{"formula": "hexagonal Al3PtHf3Si2", "sg": "P-62m", "xc": "r2SCAN", "electric field gradient Vzz at Hf [×10²¹ V/m²]": -3.82, "EFG asymmetry (Hf)": 0.35, "unsigned quadrupole coupling constant (QCC) of Hf [MHz]": 311, "highest ν_NQR(Hf) [MHz]": 65.8, "electric field gradient Vzz at Al [×10²¹ V/m²]": -1.44, "EFG asymmetry (Al)": 0.25}
{"formula": "LiCrP2Se6", "sg": "C2", "xc": "r2SCAN+rVV10", "net magnetization [T]": 0.15}
{"formula": "monoclinic FePO4F", "sg": "C2/c", "xc": "r2SCAN+U", "F 2p PDOS per atom integrated over occupied states": 5.7, "band center ε_2p − EF of occupied F states [eV]": -2.83}
{"formula": "orthorhombic AgPO3", "sg": "Pnma", "xc": "r2SCAN", "electric field gradient Vzz at Ag [×10²¹ V/m²]": -16.3, "EFG asymmetry (Ag)": 0.39, "electric field gradient Vzz at P [×10²¹ V/m²]": -8.39, "EFG asymmetry (P)": 0.49}